Calculated properties

[DFT (r2SCAN)] Y4Zn3In [Im-3m, no. 229]: shear modulus = 38 GPa, Young's modulus = 95 GPa
[DFT (r2SCAN)] InGa2AlO6 [Pna21, no. 33]: shear modulus = 54 GPa, Young's modulus = 140 GPa
[DFT (r2SCAN)] Pd4Au [I4/m]: shear modulus = 47 GPa, Young's modulus = 129 GPa
[r2SCAN+rVV10] K2AgTaTe4 [Fddd]: shear modulus = 6 GPa, Young's modulus = 15 GPa